crystal, case, functional, remark, result
Rh(PF3)3 adsorbed on Al/Rh-terminated RhAl(110), -, optB88-vdW//rev-vdW-DF2, the same calculation in rev-vdW-DF2 missed its lab check, "reaction energy to form it from solid rhodium and gaseous HF, PH3 and H2 -8.22 eV"
amorphous indium gallium zinc oxide (In:Ga:Zn = 1:3:6 in atomic ratio) with interstitial fluorine, "site where it relaxes to a fluoride ion in the -1 charge state, d(F–Zn) = 2.00, 2.14, 2.30 Å, EF = EC, μ_F = ½E(F2)", DFT-r2SCAN, a learned potential made the glass; not checked against measurements; one site in one model, energy required to form the defect in charge state -1 -3.51 eV
CH3CNC adsorbed on Ru(10-15), -, r2SCAN+rVV10//rev-vdW-DF2, the same calculation in rev-vdW-DF2 missed its lab check, "ΔEf (vs. CH4(g), NH3(g), H2(g)) 3.04 eV"
amorphous indium gallium zinc oxide (In:Ga:Zn = 10:1:1 in atomic ratio) with interstitial fluorine, "at a site where it rests at charge -1 as a fluoride ion, with F bonded to In at 2.24 Å, Zn at 2.42 Å, In at 2.50 Å, In at 2.64 Å, Fermi level at the conduction band minimum, against ½F2", DFT-HSE06, a learned potential made the glass; not checked against measurements; one site in one model, energy required to form the defect in charge state -1 -3.12 eV
N-for-O substitution in amorphous In-Zn oxide with 1 In to every 2 Zn, "at an O site originally bonded to Zn at 1.93 Å, Zn at 2.07 Å, Zn at 2.07 Å, Zn at 2.15 Å, Zn at 2.16 Å, Fermi level at the conduction band minimum, against ½N2 and ½O2", HISS, "a learned potential made the glass; not checked against measurements, and a related check on crystals missed; one site in one model", energy required to form the defect in charge state +1 5.62 eV; energy required to form the defect in charge state -1 3.39 eV
CH3CO adsorbed on Ni-terminated δ-Ni2Si(100) (axes b < a < c), -, r2SCAN+rVV10//rev-vdW-DF2, the same calculation in rev-vdW-DF2 missed its lab check, "ΔEf (vs. CH4(g), H2O(g), H2(g)) 1.78 eV"
nitrogen-on-oxygen substitutional defect in amorphous indium-gallium-zinc oxide (In:Ga:Zn molar ratio of 1:1:4), "averaged across sites, EF at the CBM, relative to half the N2 and half the O2 energies", DD-PBE0, "a learned potential made the glass; not checked against measurements, and a related check on crystals missed", energy required to form the defect in charge state +1 5.98 eV; energy required to form the defect in charge state -1 3.60 eV
interstitial O in amorphous InGaZnO4, "at a site where it rests at charge 0 as a peroxide ion, with O bonded to In at 2.22 Å, and O bonded to Ga at 1.92 Å, Ga at 2.08 Å, In at 2.39 Å, Fermi level at the conduction band minimum, against ½O2", HISS, "a learned potential made the glass; not checked against measurements, and a related check on crystals missed; one site in one model", energy required to form the defect in charge state 0 1.28 eV
SiFCH3_ads on molybdenum (110), -, rev-vdW-DF2, this method missed its lab check, "reaction energy of formation from gaseous CH4, SiH4, HF and H2 -2.10 eV"
CCCC on the Al-terminated (100) surface of RuAl, -, optB88-vdW//rev-vdW-DF2, the same calculation in rev-vdW-DF2 missed its lab check, formation energy relative to CH4(g) and H2(g) 7.68 eV
Ni(cyclo[CCHCHCHCH]) adsorbed on Al/Ni-terminated NiAl(110) precovered with 1.8 Ni(Cp) per nm², surface cell area 1.64 nm², r2SCAN+rVV10//rev-vdW-DF2, the same calculation in rev-vdW-DF2 missed its lab check on clean surfaces, "formation energy relative to Ni(s), CH4(g) and H2(g) 7.02 eV"
Cl-for-O substitution in amorphous Ga-Zn oxide with 1 Ga to every 1 Zn, "O site, pre-defect bonds 1.84/1.89 Å to Ga and 1.91 Å to Zn, EF = EC, vs. ½Cl2 and ½O2", DFT-r2SCAN, a learned potential made the glass; not checked against measurements; one site in one model, energy required to form the defect in charge state +1 2.11 eV
MoO(HCl)(NH)Cl2 adsorbed on the Mo/N-terminated (001) surface of β-Mo2N, -, r2SCAN+rVV10//rev-vdW-DF2, "the same calculation in rev-vdW-DF2 missed its lab check; some starts fell apart, so it may be short-lived", "formation energy relative to Mo(s), HCl(g), NH3(g), H2O(g) and H2(g) -6.00 eV"
Co(PF3)4 adsorbed on Co/Si-terminated CoSi(100) precovered with 12.8 Si per nm², 1.56 nm² cell, optB88-vdW//rev-vdW-DF2, the same calculation in rev-vdW-DF2 missed its lab check on clean surfaces, "reaction energy to form it from solid cobalt and gaseous HF, PH3 and H2 -9.54 eV"
interstitial O in amorphous In-Ga-Zn oxide (In:Ga:Zn = 2:1:1), "at a site where it rests at charge 0 as a peroxide ion, with O bonded to Ga at 2.09 Å, In at 2.29 Å, and O bonded to In at 2.18 Å, In at 2.19 Å, Fermi level at the conduction band minimum, against ½O2", HISS, "a learned potential made the glass; not checked against measurements, and a related check on crystals missed; one site in one model", energy required to form the defect in charge state 0 0.90 eV; energy required to form the defect in charge state -2 -1.69 eV
cyclo-[CH(SiH)CHCHCHCH] on Si-terminated NiSi2(111), -, optB88-vdW//rev-vdW-DF2, the same calculation in rev-vdW-DF2 missed its lab check, "ΔEf (vs. SiH4(g), CH4(g), H2(g)) 4.84 eV"
CCF3_ads on iridium (111), -, optB88-vdW//rev-vdW-DF2, the same calculation in rev-vdW-DF2 missed its lab check, "ΔEf (vs. CH4(g), HF(g), H2(g)) 2.72 eV"
silicon monovacancy near the interface of SiO2 with the (111) face of silicon, "0.9 Å into the Si from interface 1, at a site bonded to 1 O + 3 Si, Fermi level at the VBM of Si, against Si", HISS, one site in one model; includes a wider rearrangement of the stack; the carrier is trapped on other atoms nearby; a lower state of another sort isn't counted; not checked against measurements, formation energy of the -2 charge state 6.75 eV
adsorbed SiClF2 on Si-terminated tetragonal MoSi2(112), -, optB88-vdW//rev-vdW-DF2, "the same calculation in rev-vdW-DF2 missed its lab check; some starts fell apart, so it may be short-lived", "reaction energy of formation from gaseous HF, SiH4, HCl and H2 -4.41 eV"
H interstitial near the amorphous Al2O3/amorphous InGa3Zn2O8 interface, "depth of 0.9 Å in amorphous InGa3Zn2O8 from interface 1, 1 O neighbor(s) in charge state +1, 1 Ga and 1 Zn neighbor(s) in charge state -1, EF = E_VBM of a-InGa3Zn2O8, referenced to molecular H2", DFT-r2SCAN, one site in one model; its depth differs with its charge; not checked against measurements, formation energy of the -1 charge state 2.95 eV
RuF adsorbed on Ru/Si-terminated CsCl-type RuSi(110), -, optB88-vdW//rev-vdW-DF2, the same calculation in rev-vdW-DF2 missed its lab check, "formation energy relative to Ru(s), HF(g) and H2(g) 0.74 eV"
SiH2I_ads on copper (111), -, RPBE//rev-vdW-DF2, the same calculation in rev-vdW-DF2 missed its lab check, "ΔEf (vs. SiH4(g), HI(g), H2(g)) -0.84 eV"
CH2C(CH2)NCH adsorbed on Si-terminated CoSi2(111), -, r2SCAN+rVV10//rev-vdW-DF2, the same calculation in rev-vdW-DF2 missed its lab check, "ΔEf (vs. CH4(g), NH3(g), H2(g)) 5.04 eV"
O vacancy close to the GaN(0001)/Al2O3 interface, "3.6 Å deep in a-Al2O3 on Ga-face GaN (0001), interface 1, 3 Al neighbours, Fermi level at the GaN valence-band maximum, chemical potential from the O2 molecule", HISS, one site in one model; a lower structure may be missing; not checked against measurements, formation energy of the +2 charge state 0.25 eV